DFT results

| formula | space group | case | functional | result |
|---|---|---|---|---|
| rhombohedral Fe7Nb6 | R-3m | - | SCAN+rVV10 | N(E) within ~0.4 eV of EF 0.912 states/eV per atom; spin polarisation near the Fermi level -7.67 %; largest single-site spin moment (m_max) 2.008 Bohr magnetons |
| trigonal Sn3Pb3S2Se4 (10-10) | P-3m1 | 3.6 Å thin film | HISS | calculated direct band gap 1.597 eV |
| monoclinic Al2TiCl8 | C2/c | neutral titanium vacancy defect (Vac(Ti)), supercell of 44 atoms | r2SCAN+D3(BJ)-ATM | net spin magnetic moment per cell 4 Bohr magnetons; largest single-site spin moment (m_max) 1.439 Bohr magnetons |
| cubic CuPdIrTi (110) | F-43m | 4.3 Å thin film | r²SCAN | calculated E_gap 0.0 eV |